| Formula | System | Theory | Remark | N 1s core ionization energy (relative to the vacuum level of the surface with no adsorbate, calibrated using one experimental peak) [eV] | N 1s binding energy shift relative to the substrate peak [eV] |
|---|---|---|---|---|---|
| beta-Si₃N₄ (101̄0) (clean surface) | surface N atom (bonded to 3 Si; 2.0 Å below the adsorbate-free surface's top heavy atom; N-Si 1.72 to 1.75 Å) beside reacted WF6 (split into F4W (on N) and 2 × F (on Si)), at a coverage of 0.76/nm² | HSE06 ΔSCF on r2SCAN+rVV10 geometries | its lab check passed, but had no case like this; other products may be lower | 402.77 | -0.81 |